Computed values

We ran r²SCAN+rVV10 with HSE06 band edges on rhombohedral Bi₂Se₃ (0001) with a tetragonal CuBSe₂ (110) overlayer and found that its valence band offset (CuBSe₂ relative to Bi₂Se₃) is 0.310 eV and its conduction band offset (CuBSe₂ relative to Bi₂Se₃) is 2.43 eV. When grossite CaAl₄O₇ (100) with a tetragonal InPS₄ (100) overlayer is calculated with r²SCAN+rVV10 with HSE06 band edges, the valence band offset (InPS₄ relative to CaAl₄O₇) is 0.883 eV and the conduction band offset (InPS₄ relative to CaAl₄O₇) is -1.53 eV. When cubic Si (110) with an orthorhombic YFeO₃ (100) overlayer is calculated with r²SCAN+rVV10 with HSE06 band edges, the valence band offset (YFeO₃ relative to Si) is -2.25 eV and the conduction band offset (YFeO₃ relative to Si) is 0.264 eV. When Pna21 MgSiN2(010) on Immm Rb2PtS2(001) is calculated with r²SCAN+rVV10 with HSE06 band edges, the valence band offset (MgSiN₂ relative to Rb₂PtS₂) is -1.78 eV and the conduction band offset (MgSiN₂ relative to Rb₂PtS₂) is 1.40 eV. When kesterite-type Cu₂ZnSnS₄ (100) with a cubic PbTiO₃ (100) overlayer is calculated with r²SCAN+rVV10 with HSE06 band edges, the valence band offset (PbTiO₃ relative to Cu₂ZnSnS₄) is -0.286 eV and the conduction band offset (PbTiO₃ relative to Cu₂ZnSnS₄) is 1.09 eV. When monoclinic YTaO₄ (001) with an orthorhombic OsAs₂ (010) overlayer is calculated with r²SCAN+rVV10 with HSE06 band edges, the valence band offset (OsAs₂ relative to YTaO₄) is 3.26 eV and the conduction band offset (OsAs₂ relative to YTaO₄) is -1.12 eV. When Fm-3m PbSe(100) on I-42d MgSiAs2(101) is calculated with r²SCAN+rVV10 with HSE06 band edges, the valence band offset (PbSe relative to MgSiAs₂) is 0.164 eV and the conduction band offset (PbSe relative to MgSiAs₂) is -1.28 eV. We ran r²SCAN+rVV10 with HSE06 band edges on I4/mmm Ba2ZrO4(001) on F-43m InAs(110) and found that its valence band offset (Ba₂ZrO₄ relative to InAs) is -2.14 eV and its conduction band offset (Ba₂ZrO₄ relative to InAs) is 2.18 eV. We ran r²SCAN+rVV10 with HSE06 band edges on monoclinic BiVO₄ (111̄) with an orthorhombic RuSb₂ (010) overlayer and found that its valence band offset (RuSb₂ relative to BiVO₄) is 1.71 eV and its conduction band offset (RuSb₂ relative to BiVO₄) is -0.908 eV. When hexagonal perovskite Ba₅Ta₄O₁₅ (0001) with a trigonal SnSe₂ (0001) overlayer is calculated with r²SCAN+rVV10 with HSE06 band edges, the valence band offset (SnSe₂ relative to Ba₅Ta₄O₁₅) is -0.192 eV and the conduction band offset (SnSe₂ relative to Ba₅Ta₄O₁₅) is -3.27 eV. We ran r²SCAN+rVV10 with HSE06 band edges on cubic Bi₂Sn₂O₇ (110) with a cubic ZnS (110) overlayer and found that its valence band offset (ZnS relative to Bi₂Sn₂O₇) is 1.05 eV and its conduction band offset (ZnS relative to Bi₂Sn₂O₇) is 0.944 eV. We ran r²SCAN+rVV10 with HSE06 band edges on cubic NaF (100) with a tetragonal InGaSb₂ (001) [zincblende (100)] overlayer and found that its valence band offset (InGaSb₂ relative to NaF) is 5.99 eV and its conduction band offset (InGaSb₂ relative to NaF) is -2.73 eV. We ran r²SCAN+rVV10 with HSE06 band edges on rhombohedral SrCN₂ (011̄2) with a tetragonal GeO₂ (110) overlayer, coincidence cell 2 and found that its valence band offset (GeO₂ relative to SrCN₂) is -1.48 eV and its conduction band offset (GeO₂ relative to SrCN₂) is -2.14 eV. We ran r²SCAN+rVV10 with HSE06 band edges on F-43m GaP(110) on Pbcn MgNb2O6(100) and found that its valence band offset (GaP relative to MgNb₂O₆) is 2.31 eV and its conduction band offset (GaP relative to MgNb₂O₆) is -0.661 eV. We ran r²SCAN+rVV10 with HSE06 band edges on orthorhombic BaCeO₃ (010) with a B3 AlSb (110) overlayer, coincidence cell 4 and found that its valence band offset (AlSb relative to BaCeO₃) is 2.52 eV and its conduction band offset (AlSb relative to BaCeO₃) is 0.173 eV. When Fm-3m GeTe(110) on Pna21 ZnCl2(010) is calculated with r²SCAN+rVV10 with HSE06 band edges, the valence band offset (GeTe relative to ZnCl₂) is 3.32 eV and the conduction band offset (GeTe relative to ZnCl₂) is -1.97 eV. When orthorhombic AlGaN₂ (100) [wurtzite (11-20)] with a tetragonal WO₃ (001) overlayer is calculated with r²SCAN+rVV10 with HSE06 band edges, the valence band offset (WO₃ relative to AlGaN₂) is -1.65 eV and the conduction band offset (WO₃ relative to AlGaN₂) is -4.37 eV. When I-42d CuGaS2(110) on Ama2 Sr2SnS4(100) is calculated with r²SCAN+rVV10 with HSE06 band edges, the valence band offset (CuGaS₂ relative to Sr₂SnS₄) is 1.44 eV and the conduction band offset (CuGaS₂ relative to Sr₂SnS₄) is 0.0397 eV. We ran r²SCAN+rVV10 with HSE06 band edges on tetragonal MnF₂ (110) with a rhombohedral SrZrN₂ (101̄4) overlayer and found that its valence band offset (SrZrN₂ relative to MnF₂) is 1.63 eV and its conduction band offset (SrZrN₂ relative to MnF₂) is -2.04 eV. When R-3m RbNdSe2(10-14) on R-3m RbTbSe2(10-14) is calculated with r²SCAN+rVV10 with HSE06 band edges (remark: 4f levels left out), the valence band offset (RbNdSe₂ relative to RbTbSe₂) is -0.165 eV and the conduction band offset (RbNdSe₂ relative to RbTbSe₂) is -0.195 eV. When cubic SrTiO₃ (110) with an orthorhombic YCrO₃ (001) overlayer is calculated with r²SCAN+rVV10 with HSE06 band edges, the valence band offset (YCrO₃ relative to SrTiO₃) is 0.957 eV and the conduction band offset (YCrO₃ relative to SrTiO₃) is 2.05 eV. When tetragonal InGaP₂ (112) [zincblende (110)] with a cubic GaN (110) overlayer is calculated with r²SCAN+rVV10 with HSE06 band edges, the valence band offset (GaN relative to InGaP₂) is -1.52 eV and the conduction band offset (GaN relative to InGaP₂) is -0.295 eV. We ran r²SCAN+rVV10 with HSE06 band edges on tetragonal SrO₂ (001) with a rhombohedral Cs₂O (0001) overlayer and found that its valence band offset (Cs₂O relative to SrO₂) is 3.42 eV and its conduction band offset (Cs₂O relative to SrO₂) is 0.979 eV. When cubic ZnS (110) with a tetragonal Ga₂Te₅ (121) overlayer is calculated with r²SCAN+rVV10 with HSE06 band edges, the valence band offset (Ga₂Te₅ relative to ZnS) is 0.885 eV and the conduction band offset (Ga₂Te₅ relative to ZnS) is -1.02 eV.